Calculated properties

With PET-OMat-S (machine-learned potential), we obtain for InGa7Se8 (space group P-42m) an energy of formation of -0.42 eV/atom.
With PBEsol, we obtain for Sc3InGaN5 (space group Cm) (remark: doubtful: it includes the strain energy of another functional's geometry) an energy of formation of -1.22 eV/atom.
With MACE-MPA-0 (machine-learned potential), we obtain for MgCd2Zn3O6 (space group P31m) an energy of formation of -1.61 eV/atom.
With BLYP, we obtain for TlGaTe2 (space group I4/mcm) (remark: doubtful: it includes the strain energy of another functional's geometry) an energy of formation of -0.36 eV/atom.